{"formula": "clean cobalt (0001) surface", "case": "reaction CoCp2 → C10H9Co* + H* (by C-H scission; CoCp2 = bis(cyclopentadienyl)cobalt) at a full inhibitor layer of (dimethylamino)trimethylsilane (bound by SiMe3(NMe2) → SiC5H14N* + ½ H2; 2.0 per nm²), 1.47 nm² slab cell, gas phase at 10 Pa", "xc": "transition-state theory on rev-vdW-DF2//r2SCAN+rVV10", "remark": "not checked against measurements; assumes that the H is carried off; its electronic state is in doubt; the inhibitors move aside, over an unknown barrier; with estimated vibrations", "log10 of the net rate per site in s⁻¹ at 150 °C, for this reaction in the absence of competing ones": 2.1, "log10 of the net rate per site in s⁻¹ at 250 °C, for this reaction in the absence of competing ones": 1.4, "log10 of the net rate per site in s⁻¹ at 350 °C, for this reaction in the absence of competing ones": 1.0}
{"formula": "rock-salt LaSe", "sg": "Fm-3m", "case": "r2SCAN-optimized geometry", "xc": "r2SCAN + spin-orbit coupling + Boltzmann transport with a constant mean free path", "remark": "not checked against measurements; without dispersion, so weakly bound layers or chains may lie too far apart", "transverse ordinary magnetoresistance Δρ/ρ_0 (three-axis mean, B × mean free path = 100 T·nm) [%]": 0.21, "transverse ordinary magnetoresistance Δρ/ρ_0 (three-axis mean, B × mean free path = 1000 T·nm) [%]": 5.3, "ordinary (orbital) longitudinal magnetoresistance averaged over three axes at a field–mean-free-path product of 100 T nm [%]": 0.16, "ordinary (orbital) longitudinal magnetoresistance averaged over three axes at a field–mean-free-path product of 1000 T nm [%]": 2.1}
{"formula": "gas-phase silylation ScCp3 + SiH4 → Sc(SiH3)Cp2 + CpH", "xc": "transition-state theory with Eckart tunneling on ωB97M-V//ωB97X-D3(BJ)", "remark": "not checked against measurements", "log10 k_HPL at 100 °C (k in cm³/molecule/s)": -29.4, "log10 k_HPL at 200 °C (k in cm³/molecule/s)": -26.0, "log10 k_HPL at 300 °C (k in cm³/molecule/s)": -23.7, "log10 k_HPL at 400 °C (k in cm³/molecule/s)": -22.1}
{"formula": "clean tungsten (110) surface", "case": "reaction HfCp(NMe2)3 → C11H22HfN3* + H* (by C-H scission; HfCp(NMe2)3 = (cyclopentadienyl)tris(dimethylamido)hafnium), surface cell area 1.13 nm²", "xc": "rev-vdW-DF2//r2SCAN+rVV10", "remark": "r2SCAN+rVV10 missed its lab check on barriers; crowded by its periodic images", "transition-state level, with the zero of energy at the separated reactants [eV]": -2.67}
{"formula": "gas-phase silylation reaction SiCl(CH3)3 + SiH4 → CH3SiCl(CH3)SiH3 + CH4", "xc": "ωB97M-V//ωB97X-D3(BJ)", "remark": "not checked against measurements", "enthalpy of the singlet transition state relative to the separated reactants at 298 K [kJ/mol]": 315.6}
{"formula": "Si-Si cleavage reaction between F⁻(aq) and the SiH(SiH3)(OH)-SiH3 cluster model of silicon", "case": "explicit solvation by 3 further H2O, 1 mol dm⁻³ etchant, by an associative mechanism", "xc": "ωB97M-V/SMD//B3LYP-D4", "remark": "this method missed its lab check; in ωB97M-V/SMD it lies below a neighboring minimum, so is no barrier from that side", "TS3 free energy referenced to the free reactants (H transfer, 25 °C) [kJ/mol]": 45.5}
{"formula": "hydrogen-terminated Ge(001)-2×1 surface", "case": "reaction BCl3(g) + H* → BCl2* + HCl(g) (exchange with a surface group; the two bonds swap partners) at a surface Ge atom, 2.56 nm² supercell", "xc": "r2SCAN+rVV10", "remark": "not checked against measurements", "surface reaction barrier from the adsorbed reactant, E_act [eV]": 1.35, "ΔE‡ measured from the infinitely separated reactants [eV]": 1.05, "backward barrier from the adsorbed products [eV]": 0.75, "energetic span δE, max(E_j − E_i) with state j after state i, desorption included [eV]": 1.35}
{"formula": "bare Au(111) substrate", "case": "ordered monolayer of the thiol C12H26S (R-SH → RS* + ½ H2, R = dodecyl), grafting density 5.49 molecules/nm², 2 per simulation cell", "xc": "BEEF-vdW on rev-vdW-DF2 geometries", "remark": "not checked against measurements; without the metal adatoms that real thiolates bind; without the herringbone reconstruction", "average reaction energy per adsorbate (uncoated surface and gas as reference, negative = favourable) [eV]": -0.50}
{"formula": "oxygen-deficient tetragonal ZrO2 (P42/nmc), 4.69% of O sites vacant with no charge compensation", "case": "fully relaxed Zr32O61 supercell", "xc": "r2SCAN+rVV10", "remark": "not checked against measurements", "Hill-averaged bulk modulus [GPa]": 194, "polycrystalline shear modulus in the Hill approximation [GPa]": 76}
{"formula": "AlF3 (bulk)", "sg": "R-3c", "case": "etch reaction AlF3(s) + 3 HNMe2(g) → Al(NMe2)3(g) + 3 HF(g)", "xc": "r2SCAN+rVV10", "overall ΔE per removed atom [eV]": 6.61}
{"formula": "monoclinic ZrO2", "case": "substitutional Cl impurity at the O site (Cl_O), most stable configuration of each charge state", "xc": "DD-r2SCAN", "remark": "not checked against measurements", "min eig(P_ij), elastic dipole tensor, q = +1, E_F − E_VBM = 0 (positive for expansion) [eV]": -4.2, "middle principal elastic dipole moment at charge +1, Fermi level at VBM (sign convention: positive expands the crystal) [eV]": 4.3, "largest eigenvalue of the defect force-dipole tensor at charge +1, with the Fermi level at the valence band edge (positive when the defect expands the lattice) [eV]": 22.0}
{"formula": "gas-phase dissociative electron attachment e⁻ + HfF2(NMe2)2 → HfF2(NMe2)⁻ + NMe2", "xc": "B2GP-PLYP-D3(BJ)//ωB97X-D3(BJ)", "remark": "not checked against measurements", "thermodynamic threshold energy at 0 K [eV]": 3.36}